Simulation summary

When Li2Si (R-3m) is calculated with AM05, the volume per atom is 16.4 Å3/atom.